Computed values

Within r²SCAN+rVV10//rev-vdW-DF2, SiFI* -> SiF* + I* on PtSi(011) with Si termination, in the b < a < c setting (remark: the same calculation in rev-vdW-DF2 missed its lab check) is found to have an Ea from the adsorbed reactant of 0.05 eV. the reaction CHCHCHCCHCHC* → CCHCHCCHCHC* + H* on Rh(211) was studied in r²SCAN+rVV10//rev-vdW-DF2 (remark: the same calculation in rev-vdW-DF2 missed its lab check; the slab's lower magnetic state isn't used), where its Ea from the adsorbed reactant equals 0.12 eV. Within r²SCAN+rVV10//rev-vdW-DF2, CH3CH(ads) → CH3C(ads) + H(ads) on tetragonal MoSi2(110) (Mo/Si termination) (remark: the same calculation in rev-vdW-DF2 missed its lab check) is found to have an Ea from the adsorbed reactant of 0.16 eV. CHNH2* dissociation into NH2* and CH* on Ir(111) was studied in optB88-vdW//rev-vdW-DF2 (remark: the same calculation in rev-vdW-DF2 missed its lab check), where its Ea from the adsorbed reactant equals 1.05 eV. CHNH2(a) → CHNH(a) + H(a) on the Ru(0001) facet was studied in r²SCAN+rVV10//rev-vdW-DF2 (remark: the same calculation in rev-vdW-DF2 missed its lab check), where its Ea from the adsorbed reactant equals 1.03 eV. Within RPBE//rev-vdW-DF2, the reaction CH* → C* + H* on Mo(110) is found to have an Ea from the adsorbed reactant of 1.24 eV. Within optB88-vdW//rev-vdW-DF2, the elementary step SiICH2CHCH2* + * → SiCH2CHCH2* + I* on CoSi2(111) with Si termination (remark: the same calculation in rev-vdW-DF2 missed its lab check) is found to have an Ea from the adsorbed reactant of 0.41 eV. the reaction SiCl2F2* → SiCl2F* + F* on Si-terminated C49-TiSi2(021) (axes a < c < b) was studied in RPBE//rev-vdW-DF2 (remark: the reactant is unbound in this method, so this means little), where its Ea from the adsorbed reactant equals 1.15 eV. Within r²SCAN+rVV10//rev-vdW-DF2, the elementary step SiHI3* + * → SiHI2* + I* on TaSi2(10-12) with Si termination (remark: the same calculation in rev-vdW-DF2 missed its lab check) is found to have an Ea from the adsorbed reactant of 0.21 eV and a saddle-point energy with respect to the gaseous reactant of -0.43 eV. Within r²SCAN+rVV10//rev-vdW-DF2, the dissociation of Ru(cyclo[CH2CHCHCHCHCH])(CO)3* into Ru(CO)3* and cyclo[CH2CHCHCHCHCH]* on the Al-terminated RuAl(100) surface (remark: the same calculation in rev-vdW-DF2 missed its lab check) is found to have an Ea from the adsorbed reactant of 0.07 eV. the elementary step CH3I* + * → CH3* + I* on θ-CuAl2(001) with Al termination was studied in r²SCAN+rVV10//rev-vdW-DF2 (remark: the same calculation in rev-vdW-DF2 missed its lab check), where its Ea from the adsorbed reactant equals 0.66 eV and its saddle-point energy with respect to the gaseous reactant equals 0.13 eV. the reaction N2* → 2 N* on Co/Si-terminated CoSi(100) precovered with 15.4 Si per nm² (lateral cell area: 1.17 nm²) was studied in RPBE//rev-vdW-DF2 (remark: the surface itself rearranges), where its Ea from the adsorbed reactant equals 1.55 eV, its reverse barrier height, Eb,rev, from products at infinite separation on the surface equals 3.35 eV and its saddle-point energy with respect to the gaseous reactant equals 1.62 eV. Within optB88-vdW//rev-vdW-DF2, the reaction cyclo[CH2CHCHCHCHCH]* → C6H6* + H* on Si-terminated Mo5Si3(110) (remark: the same calculation in rev-vdW-DF2 missed its lab check) is found to have an Ea from the adsorbed reactant of 0.89 eV. the reaction Ti(N(CH3)2)Cp(NH)* → TiCp(NH)* + N(CH3)2* on N/Ti-terminated TiN(100) was studied in r²SCAN+rVV10//rev-vdW-DF2 (remark: the same calculation in rev-vdW-DF2 missed its lab check), where its Ea from the adsorbed reactant equals 1.87 eV. Within optB88-vdW//rev-vdW-DF2, Al(CH3)Cl* dissociation into AlCl* and CH3* on W(110) (remark: the same calculation in rev-vdW-DF2 missed its lab check; a bond is so stretched that an adsorbate may be little more than its pieces; the barrier may be far too high, as the path may not begin at the reactant's lowest pose) is found to have an Ea from the adsorbed reactant of 0.56 eV. Within rev-vdW-DF2, the reaction CH2N* → CH2* + N* on Ni(111) (remark: this method missed its lab check) is found to have an Ea from the adsorbed reactant of 1.45 eV. Within r²SCAN+rVV10//rev-vdW-DF2, the reaction MoO(NH)Cl* → MoOCl* + NH* on Mo/N-terminated β-Mo2N(001) (remark: the same calculation in rev-vdW-DF2 missed its lab check) is found to have an Ea from the adsorbed reactant of 0.85 eV. the RhCl(CO)2* fragmentation step giving RhCl(CO)* + CO* on a RhAl(110) slab with an Al/Rh mixed termination was studied in rev-vdW-DF2 (remark: this method missed its lab check; it probably has a faster way to split), where its Ea from the adsorbed reactant equals 0.19 eV and its saddle-point energy with respect to the gaseous reactant equals -3.15 eV. the surface reaction SiF_ads → F_ads + Si_ads on the Si termination of IrSi(011) (unit cell with b < a < c) was studied in RPBE//rev-vdW-DF2, where its Ea from the adsorbed reactant equals 0.81 eV. Within optB88-vdW//rev-vdW-DF2, the reaction Co(acac)* → Co(CH3C(O)CHC(CH2)O)* + H* on Al/Co-terminated CoAl(110) (acac: acetylacetonate) (remark: the same calculation in rev-vdW-DF2 missed its lab check; the program warned about an electronic state) is found to have an Ea from the adsorbed reactant of 0.84 eV. HCN(a) → CN(a) + H(a) on the Co(0001) facet was studied in RPBE//rev-vdW-DF2, where its Ea from the adsorbed reactant equals 0.95 eV and its saddle-point energy with respect to the gaseous reactant equals -0.06 eV. the reaction NO* → N* + O* on Al/Sc-terminated Al3Sc(111) was studied in rev-vdW-DF2 (remark: this method missed its lab check), where its Ea from the adsorbed reactant equals 0.22 eV. the elementary step CNH* + * → CN* + H* on Al3Ti(110) with Al termination was studied in rev-vdW-DF2 (remark: this method missed its lab check), where its Ea from the adsorbed reactant equals 1.09 eV. CH3Cl* ⟶ CH3* + Cl* at the Si-terminated (011) facet of RhSi (MnP structure type, lattice constants b < a < c) was studied in rev-vdW-DF2 (remark: this method missed its lab check), where its Ea from the adsorbed reactant equals 0.67 eV and its saddle-point energy with respect to the gaseous reactant equals 0.23 eV. the reaction Ti(C2H5)CpCl2* → TiCpCl2* + C2H5* on Al-terminated γ-TiAl(110) was studied in optB88-vdW//rev-vdW-DF2 (remark: the same calculation in rev-vdW-DF2 missed its lab check; the program warned about an electronic state; the barrier may be far too high, as the path may not begin at the reactant's lowest pose), where its Ea from the adsorbed reactant equals 1.24 eV. CH3C(O)N(a) → CH3CN(a) + O(a) on the Cu(111) facet was studied in rev-vdW-DF2 (remark: this method missed its lab check), where its Ea from the adsorbed reactant equals 1.12 eV. Al(C2H5)Cl* dissociation to Al(C2H5)* + Cl* on the IrAl(110) surface exposing both Al and Ir was studied in optB88-vdW//rev-vdW-DF2 (remark: the same calculation in rev-vdW-DF2 missed its lab check), where its Ea from the adsorbed reactant equals 0.23 eV. Within optB88-vdW//rev-vdW-DF2, the reaction C2H5* → CH3* + CH2* on Si-terminated Mo3Si(110) (remark: the same calculation in rev-vdW-DF2 missed its lab check) is found to have an Ea from the adsorbed reactant of 1.98 eV. Within RPBE//rev-vdW-DF2, Ta(NH3)Br5* dissociation to Ta(NH2)Br5* + H* over ε-TaN(10-11) with N termination is found to have an Ea from the adsorbed reactant of 0.03 eV.